Simulation summary

Task: estimate the PBE0@PBE result for sinoite (disilicon dinitride oxide) (-1% biaxial strain in the (100) plane).
Answer: computed VBM–CBM gap 7.35 eV

Task: estimate the rigid-ion Morse (force field) result for akimotoite (MgSiO3) (R-3).
Answer: ΔE relative to C2/m -100.9 meV atom⁻¹

Q: What does r²SCAN give for In5Sb2As3 (C2)?
A: The atomic volume is 31.0 Å³ per atom.

Q: What does PBE+D3(BJ) give for MoSeTe (R3m) (+2% biaxial strain in the (0001) plane)?
A: The length of lattice vector a is 3.458 Å, the unit-cell edge length c is 19.41 Å, the density ρ is 7.500 g cm⁻³, the mean nearest-neighbour (NN) spacing is 2.607 Å, the min. Te–1NN distance is 2.715 Å and the first-shell Te bond distance (max.) is 2.715 Å.